DFT results

Mg2SiGeO6 (R3) was studied in RPBE (remark: doubtful: it includes the strain energy of another functional's geometry), where its formation energy equals -2.1 eV atom⁻¹.